Simulation summary

Crystal  Space group  System  Method  Remark  Result
SrLaAsSe  No. 160  Br_Se, substitution level 1/7  r2SCAN  -  calculated largest energy gap near the Fermi level 1.203 eV; calculated gap between the highest occupied and lowest unoccupied levels 0.000 eV
Ca2CdI6  No. 162  -  MACE-MPA-0+D3(BJ) (machine-learned potential)  -  single-crystal elastic constant C44 3.27 GPa; ν_H 0.299
CaSn2Te3  No. 164  -  r2SCAN+rVV10  -  electron band mass 0.19 m_0
β-WO3  No. 60  Te_W, substitution level 1/8  HSE06  -  average distance from the dopant site to its 6 nearest neighbors 1.905 Å
BaPtAl6  No. 123  -  SCAN  -  density of electronic states g(E) within roughly 0.4 eV on either side of the Fermi level 0.271 states/eV per atom
(010)-oriented Ta2Ni5 surface  No. 72  film thickness 10.9 Å  LDA  doubtful: it includes the strain energy of another functional's geometry  surface energy σ 3.12 J/m²
SrIn8  No. 139  -  PBEsol  -  single-crystal elastic constant C33 54.24 GPa; single-crystal elastic constant C44 16.00 GPa; ν_H 0.354; longitudinal sound velocity v_l (polycrystalline) 2.880 km s⁻¹; transverse wave speed c_T in a polycrystalline solid 1.371 km s⁻¹; Debye temperature from elastic constants 153.8 K
Rh2NiIn3  No. 164  -  r2SCAN  -  cell volume per atom 16.1 Å3/atom
Ag2Te2O7  No. 74  vanadium incorporated on the tellurium sublattice (site 2 of 2), substitution level 1/8  r2SCAN+SOC  -  density of electronic states g(E) within roughly 0.4 eV on either side of the Fermi level 0.340 states/eV per atom
MnPO4  Pnma  -  WC  not the ground state  calculated largest energy gap near the Fermi level 0.249 eV; calculated gap between the highest occupied and lowest unoccupied levels 0.000 eV
(101)-oriented Mg2TiAu3 surface  No. 123  film thickness 6.0 Å  r2SCAN  -  surface energy σ 1.25 J/m²
Cd2HgSTe2  No. 119  -  r2SCAN  -  unit-cell parameter a 4.498 Å; c lattice constant 18.84 Å
MnRuCoSn  No. 216  neutral Co_Ru, supercell of 32 atoms  PBEsol  -  density of electronic states g(E) within roughly 0.4 eV on either side of the Fermi level 0.719 states/eV per atom; spin polarization P close to the Fermi level 60.66 %; net spin magnetization integrated over the cell 33.68 μ_B; maximum site-projected spin moment 3.238 μ_B
YAuBi2  No. 123  Pb_Bi, substitution level 1/16  MACE-MPA-0 (machine-learned potential)  -  energy of substitution 0.12 eV
MgSn2O3  No. 12  -  PBEsol  -  energy at which optical absorption first reaches 10 per micrometre 2.302 eV; reflectance R at λ = 589 nm 26.48 %; real part of the complex refractive index at 589 nm 3.100; imaginary part of the refractive index at 589 nm 0.237; real part of the complex refractive index at 193 nm 1.466; imaginary part of the refractive index at 193 nm 1.392
(110)-oriented MgPtAs surface  No. 216  film thickness 12.8 Å  r2SCAN  -  surface energy σ 0.92 J/m²
Mg3VRh4  No. 123  -  PBEsol  -  single-crystal elastic constant C13 112.0 GPa; single-crystal elastic constant C33 196.3 GPa; single-crystal elastic constant C44 83.03 GPa; maximum site-projected spin moment 0.172 μ_B; ν_H 0.308; longitudinal sound velocity v_l (polycrystalline) 5.448 km s⁻¹
(110)-oriented InNiBi surface  No. 216  film thickness 9.0 Å  LDA  -  surface energy σ 0.84 J/m²
(101)-oriented SrRhGa surface  No. 129  film thickness 11.2 Å  PBEsol  -  calculated band gap 0.00 eV
(100)-oriented K2CdCl4 surface  No. 12  film thickness 5.7 Å  r2SCAN  -  EA 1.72 eV
FePt3Cu2  No. 65  -  r2SCAN  -  cell volume per atom 13.6 Å3/atom
NaCd2GaO4  No. 121  neutral O_i, supercell of 40 atoms  LDA  -  calculated largest energy gap near the Fermi level 0.528 eV; calculated gap between the highest occupied and lowest unoccupied levels 0.528 eV
Pt5Zn6  Immm  -  GAM  -  density of electronic states g(E) within roughly 0.4 eV on either side of the Fermi level 0.244 states/eV per atom
MoPt4  No. 139  Ag_Pt (next to 12 Pt), doped with 12.5% silver  revTPSS  -  density of electronic states g(E) within roughly 0.4 eV on either side of the Fermi level 0.841 states/eV per atom
Ti2ZnN MAX phase  -  Si_Zn, doped with 12.5% silicon  r2SCAN  -  density of electronic states g(E) within roughly 0.4 eV on either side of the Fermi level 0.449 states/eV per atom
Pt3SnSeS7  No. 8  Au_Pt (site 3 of 3), doped with 16.7% gold  r2SCAN  doubtful  net spin magnetization integrated over the cell 0.500 μ_B; maximum site-projected spin moment 0.122 μ_B
FePSe  No. 14  Te_P, substitution level 1/12  PET-MAD-S 1.6 (machine-learned potential)  -  energy of substitution 1.01 eV
ordered ZrZnGa0.5Al0.5  No. 187  -  HSE06  -  calculated band gap 0.00 eV
W2MoCrN4  P-6m2  neutral C interstitial, 32-atom cell  HSEsol  doubtful: the cells may be in different spin or electronic states, so their differences needn't come from the stated change  density of electronic states g(E) within roughly 0.4 eV on either side of the Fermi level 0.340 states/eV per atom
Ba2TaAs3  -  (100) film, about 13 Å thick (on the ordered crystal's own axes)  BLYP  doubtful  density of electronic states g(E) within roughly 0.2 eV on either side of the Fermi level 0.356 states/eV per atom
HfGeS  No. 129  Al_Ge, substitution level 1/8  HSE06  -  energy of substitution 0.00 eV
Ti2N2S  No. 36  -  r2SCAN  -  mass per unit volume 2.868 g/cm3; mean NN distance 1.975 Å; unit-cell parameter a 11.40 Å; b 5.934 Å; c lattice constant 5.332 Å; mean bond length at the S site for 2-fold coordination 2.288 Å